| formula | space group | system | method | remark | Al–B stretching force constant for the 4 nearest B neighbors [eV/Å²] | Al–P stretching force constant for the 6 nearest P neighbors [eV/Å²] |
|---|---|---|---|---|---|---|
| zinc-blende boron monophosphide | F-43m | interstitial Al, net charge: +2, unpaired electrons: 1 | r²SCAN | the force constants are rough; sensitive to a small gap between the defect's levels | 8.8 | 6.3 |